Compound & System & Method & Remark & Result \\
\hline
amorphous SiO$_2$ film surface with an areal OH density of 4.1/nm² & MoCl5 adsorbed on a full inhibitor layer of benzoic acid (bound by PhCOOH + OH* → C7H5O2* + H2O; 3.4 per nm²), 1.45 nm² supercell & r2SCAN+rVV10 & one patch of a glass that a learned potential made; the slab has a lower form & closest approach of the molecule's Mo to any inhibitor C atom 3.22 Å; precursor Mo height relative to the top of the undisturbed layer (highest heavy atom) 0.3 Å; net Bader charge on the adsorbed molecule -0.15 e \\
disordered RuO2 layer on Ru(0001), with 3.8 OH per nm² (a model of ruthenium's native oxide), carrying the product of O-H* + MoF6 → O-MoF5* + HF & H2 adsorbed, in-plane cell area 1.57 nm², pressure of the gas 10 Pa & transition-state theory on rev-vdW-DF2//r2SCAN+rVV10 & not checked against measurements; its electronic state is in doubt; one patch of a glass that a learned potential made; the precursor's own reaction is doubtful & log10(equilibrium coverage) of the molecularly adsorbed species at 250 °C, as a fraction of sites and with reactions neglected -8.1 \\
amorphous HfO$_2$ film surface with an areal OH density of 6.7/nm² & reaction O-[C4H12NSi]* + HfCp(OMe)3 → O-Hf(C5H5)(OMe)2* + [C4H12NSi]OMe (HfCp(OMe)3 = (cyclopentadienyl)trimethoxohafnium) at a full inhibitor layer of bis(dimethylamino)dimethylsilane (bound by SiMe2(NMe2)2 + H* → SiC4H12N* + C2H7N; 1.7 per nm²), in-plane cell area 1.19 nm², pressure of the gas 10 Pa & transition-state theory on HSE06-D3(BJ)//r2SCAN+rVV10 & not checked against measurements; a higher saddle may lie on the way; no saddle was found; one patch of a glass that a learned potential made; the products lie above the transition state; with estimated vibrations & base-10 logarithm of the per-site net rate in s⁻¹ at 150 °C, assuming no competing reactions -6.1; base-10 logarithm of the per-site net rate in s⁻¹ at 250 °C, assuming no competing reactions -6.1; base-10 logarithm of the per-site net rate in s⁻¹ at 350 °C, assuming no competing reactions -6.0 \\
amorphous Al$_2$O$_3$ film surface with an areal OH density of 7.2/nm² & reaction O-H* + GaCl3 → O-GaCl2* + HCl at a full inhibitor layer of aniline (bound by aniline + OH* → C6H6N* + H2O; 4.5 per nm²), 1.11 nm² supercell & HSE06-D3(BJ)//r2SCAN+rVV10 & not checked against measurements; one patch of a glass that a learned potential made; the slab has a lower form & final-state energy with products adsorbed, relative to reactants at infinite separation -0.09 eV; reaction energy including product desorption, relative to the separated reactants -0.52 eV \\
clean tungsten (110) surface & reaction [C5H7O2]* + Ru(tmm)(CO)3 → [C5H7O2]Ru(tmm)(CO)2* + CO (Ru(tmm)(CO)3 = tricarbonyl(trimethylenemethane)ruthenium) at a full inhibitor layer of acetylacetone (enol) (bound by Hacac → C5H7O2* + ½ H2; 2.7 per nm²), in-plane cell area 1.48 nm², pressure of the gas 10 Pa & transition-state theory on rev-vdW-DF2//r2SCAN+rVV10 & not checked against measurements; a higher saddle may lie on the way; from a constrained structure, not a true saddle; the top may be a constrained point on the way into the layer; with estimated vibrations & base-10 logarithm of the unimolecular rate constant from the adsorbed state in s⁻¹ at 250 °C -14.0 \\
β-Si$_3$N$_4$(0001) with mixed OH/NH termination (6.0 and 6.0 groups per nm², respectively) & reaction O-H* + Ru(C6H6)(chd) → O-Ru(chd)(C6H6·H)* (Ru(C6H6)(chd) = (benzene)(1,3-cyclohexadiene)ruthenium), in-plane cell area 1.50 nm², pressure of the gas 10 Pa & transition-state theory on ωB97M-V//r2SCAN+rVV10 & r2SCAN+rVV10 missed its lab check on sticking probabilities; a lower path may exist; the slab has a lower form; with estimated vibrations & base-10 logarithm of the unimolecular rate constant from the adsorbed state in s⁻¹ at 250 °C -5.4 \\
Si(100)(2×1) saturated with one NH$_2$/H pair per dimer (all NH$_2$ on one side of the row) & reaction Ru(tmm)(CO)3 → Ru(tmm)(CO)2* + CO (Ru(tmm)(CO)3 = tricarbonyl(trimethylenemethane)ruthenium) at a full inhibitor layer of butanethiol (bound by BuSH + NH2* → C4H9S* + NH3; 3.4 per nm²), 1.18 nm² supercell & r2SCAN+rVV10 & not checked against measurements & final-state energy with products adsorbed, relative to reactants at infinite separation 1.74 eV; reaction energy including product desorption, relative to the separated reactants 1.26 eV \\
clean TiN(100) & reaction Ru(EtCp)(NC4H4) → C11H12NRu* + H* (by C-H scission, on the surface's metal atoms; Ru(EtCp)(NC4H4) = (ethylcyclopentadienyl)(pyrrolyl)ruthenium) at a full inhibitor layer of bis(dimethylamino)dimethylsilane (bound by SiMe2(NMe2)2 → SiC4H12N* + C2H6N*; 1.1 per nm²), 1.78 nm² supercell & optB88-vdW//r2SCAN+rVV10 & not checked against measurements; an unconfirmed saddle & TS energy relative to separated reactants 0.98 eV; ΔE$_{TS}$, inhibited minus uninhibited surface, each at its best site 1.56 eV \\
clean copper (111) surface & bis(acetylacetonato)dioxomolybdenum adsorbed, in-plane cell area 1.48 nm², pressure of the gas 10 Pa & transition-state theory on r2SCAN+rVV10 & - & log10(equilibrium coverage) of the molecularly adsorbed species at 250 °C, as a fraction of sites and with reactions neglected 0.0 \\
clean molybdenum (110) surface & reaction MoF6 → MoF6* (between the inhibitors) at a full inhibitor layer of trimethoxy(propyl)silane (bound by Si(nPr)(OMe)3 → SiC5H13O2* + CH2O* + ½ H2; 2.0 per nm²), 1.54 nm² supercell & r2SCAN+rVV10 & not checked against measurements; other bonds change too & final-state energy with products adsorbed, relative to reactants at infinite separation -4.21 eV \\
hydroxylated wurtzite ZnO(0001), with 5.6 bridging OH per nm² & reaction [C4H9S]* + MoO2Cl2 → Cl* + [C4H9S]MoO2Cl at a full inhibitor layer of butanethiol (bound by BuSH + OH* → C4H9S* + H2O; 5.5 per nm²), less one molecule per cell,, 1.44 nm² cell & HSE06-D3(BJ)//r2SCAN+rVV10 & not checked against measurements; from a constrained structure, not a true saddle; the polar slab has an unscreened field; the top may be a constrained point on the way into the layer & TS energy relative to separated reactants 0.19 eV \\
clean cobalt (0001) surface & dicarbonyl(cyclopentadienyl)cobalt adsorbed, 0.84 nm² supercell & RPBE//r2SCAN+rVV10 & not checked against measurements & molecular E$_{ads}$, negative for exothermic adsorption -0.56 eV \\
hydroxylated monoclinic ZrO2(-111), with 4.5 bridging OH per nm², carrying the product of O-H* + MoO2(acac)2 → O-MoO2(acac)* + Hacac & reaction MoO2(acac)* + H2 → MoHO(OH)(acac)*, 1.33 nm² supercell & ωB97M-V//r2SCAN+rVV10 & not checked against measurements & transition-state energy relative to the adsorbed state 1.63 eV; TS energy relative to separated reactants 1.44 eV; final-state energy with products adsorbed, relative to reactants at infinite separation 0.24 eV \\
Si$_{0.5}$Ge$_{0.5}$(100) with OH on each dimer's Si and H on its Ge, on alternate sides of the row & reaction MoO2Cl2 → MoO2Cl* + Cl* (opening one of the surface's Si-Ge bonds), 1.22 nm² supercell & r2SCAN+rVV10 & this method missed its lab check on barriers; a lower, reacted state exists; one random arrangement of the alloy; other bonds change too & transition-state energy relative to the adsorbed state 0.80 eV \\
4H-SiC(0001) slab with every top-layer silicon atom terminated by one hydrogen atom & reaction Si-H* + Hf(OtBu)4 → Si-Hf(OtBu)3* + tBuOH (Hf(OtBu)4 = tetrakis(tert-butoxo)hafnium), in-plane cell area 1.56 nm², pressure of the gas 10 Pa & transition-state theory on ωB97M-V//r2SCAN+rVV10 & r2SCAN+rVV10 missed its lab check on sticking probabilities; from a constrained structure, not a true saddle; on the hexagonally stacked one of this polytype's two terraces; with estimated vibrations & base-10 logarithm of the per-site net rate in s⁻¹ at 150 °C, assuming no competing reactions -23.2; base-10 logarithm of the per-site net rate in s⁻¹ at 250 °C, assuming no competing reactions -20.0; base-10 logarithm of the per-site net rate in s⁻¹ at 350 °C, assuming no competing reactions -17.8; base-10 logarithm of the per-site net rate in s⁻¹ at 450 °C, assuming no competing reactions -16.2 \\
a-Si$_2$N$_2$O surface with 1.7 NH$_2$ nm⁻², 3.4 OH nm⁻² and 3.4 NH nm⁻² & reaction N-H* + Ru(PhEt)(Et-chd) → N-Ru(Et-chd)(PhEt·H)* (Ru(PhEt)(Et-chd) = (1-ethyl-1,4-cyclohexadiene)(ethylbenzene)ruthenium), in-plane cell area 1.18 nm², pressure of the gas 10 Pa & transition-state theory on ωB97M-V//r2SCAN+rVV10 & r2SCAN+rVV10 missed its lab check on sticking probabilities; a lower path may exist; crowded by its periodic images; its edge-sharing tetrahedra may be unusually reactive; one patch of a glass that a learned potential made; the product can fall back, so it assumes a further step that takes 1 s; the slab has a lower form; with estimated vibrations & base-10 logarithm of the per-site net rate in s⁻¹ at 150 °C, assuming no competing reactions -22.3; base-10 logarithm of the per-site net rate in s⁻¹ at 250 °C, assuming no competing reactions -21.1; base-10 logarithm of the per-site net rate in s⁻¹ at 350 °C, assuming no competing reactions -20.4; base-10 logarithm of the per-site net rate in s⁻¹ at 450 °C, assuming no competing reactions -19.8 \\